First-principles data

formula & case & functional & remark & log10 of the reactive uptake coefficient at 300 °C, excluding site blocking by the layer \\
\hline
the reaction CH3OH* → CH3O* + H* on Ru(0001) precovered with 5.9 CO per nm² & 1.02 nm² cell & harmonic transition-state theory on optB88-vdW//rev-vdW-DF2 & the same calculation in rev-vdW-DF2 missed its lab check on clean surfaces' barriers; any barrier to entering the layer is left out & -2.3 \\
reaction CH3OH* → CH3* + OH* on Ir(211) precovered with 1.6 hfac per nm² & 1.82 nm² cell, hfac: hexafluoroacetylacetonate & harmonic transition-state theory on optB88-vdW//rev-vdW-DF2 & the same calculation in rev-vdW-DF2 missed its lab check on clean surfaces' barriers; any barrier to entering the layer is left out & -3.7 \\
the reaction (CH3)3CNH2* → CH3C(CH2)(CH3)NH2* + H* on Mo(110) precovered with 10.7 CO per nm² & 1.12 nm² cell & harmonic transition-state theory on r2SCAN+rVV10//rev-vdW-DF2 & the same calculation in rev-vdW-DF2 missed its lab check on clean surfaces' barriers; any barrier to entering the layer is left out; may be too fast, as any rise to the separated fragments isn't counted & -4.5 \\
the reaction CH3CH2OH* → CH3CH2O* + H* on Rh(111) precovered with 2.5 Me-amd per nm² & 1.57 nm² cell, Me-amd: N,N'-dimethylacetamidinate & harmonic transition-state theory on RPBE//rev-vdW-DF2 & any barrier to entering the layer is left out & -14.8 \\